Crystal & Space group & Theory & Transverse speed of sound in a polycrystal [km/s] & Elastic Debye temperature [K] \\
\hline
Al$_4$AsSb$_3$ & R3m, rhombohedral & HSE06 & 2.905 & 317.6 \\
VGeO4 & I-4 & PBEsol & 1.930 & 241.8 \\